| crystal | space group | case | theory | remark | result |
|---|---|---|---|---|---|
| tetragonal MnCo<sub>3</sub>Ga<sub>4</sub> | P4/mmm | (110) face, 9.9 Å thick | PBEsol | - | surface formation energy 1.79 J/m2 |
| monoclinic Ti<sub>2</sub>TaMo<sub>6</sub> | C2/m | - | EAM (force field) | - | modulus of rigidity (Hill average) 93.15 GPa; Young's modulus (Voigt–Reuss–Hill average) 243.2 GPa; Poisson's ratio ν<sub>H</sub> in the Hill approximation 0.306; polycrystalline longitudinal sound velocity 5.857 km s⁻¹; isotropic aggregate V<sub>S</sub> 3.099 km s⁻¹; elastic Debye temperature θ<sub>D</sub> 407.4 K |
| monoclinic Cs<sub>2</sub>RbInI<sub>4</sub> | P2/m | sulfur-on-iodine substitution (next to 3 Cs, 1 In and 2 Rb), sublattice concentration 1/16 | r²SCAN+rVV10 | - | total spin moment per cell 1 μ_B; largest single-site spin moment (m<sub>max</sub>) 0.199 μ_B |
| FePt8 | I4/mmm | - | PBEsol | without LO-TO splitting | maximum zone-center phonon frequency (no LO-TO splitting) 195 1/cm |
| orthorhombic LaGaSe<sub>2</sub> | Pmn2<sub>1</sub> | neutral missing gallium atom, 32-atom simulation cell | r2SCAN | - | calculated max. energy gap near E<sub>F</sub> 1.754 eV; calculated HOMO-LUMO energy gap ΔE<sub>HL</sub> 0.000 eV |
| tetragonal MgTl<sub>2</sub>SiSe<sub>4</sub> | I-42m | phosphorus-on-selenium substitution, sublattice concentration 1/16 | PBEsol | - | substitutional energy 1.94 eV |
| PdP3 | Im-3 | Se substituting for P, 1 in 24 | r2SCAN | - | substitutional energy 0.80 eV |
| LaPo | Fm-3m | neutral Po interstitial, 32-atom cell, Po-rich | PET-MAD-S 1.6 (machine-learned potential) | - | formation enthalpy 1.42 eV |
| Hf6C3N2O | P-1 | neutral N vacancy, 36-atom cell | r2SCAN | - | D(E) averaged from about 0.4 eV below to about 0.4 eV above E<sub>F</sub> 0.239 states/eV per atom |
| rhombohedral Ba<sub>3</sub>Mn<sub>2</sub>CoO<sub>9</sub> | R3m | neutral missing oxygen atom (site 1 of 3), 30-atom simulation cell | r2SCAN | - | D(E) averaged from about 0.4 eV below to about 0.4 eV above E<sub>F</sub> 0.113 states/eV per atom; spin polarization near E<sub>F</sub> -22.09 %; total spin moment per cell 8 μ_B; largest single-site spin moment (m<sub>max</sub>) 2.874 μ_B |
| Ti3AuC | Pm-3m | O substituting for C, 1 in 8 | r²SCAN+rVV10 | - | D(E) averaged from about 0.4 eV below to about 0.4 eV above E<sub>F</sub> 0.637 states/eV per atom |
| Ni3Pt5Si4 | I-42m | - | HSEsol | - | atomic volume 13.9 Å³/atom |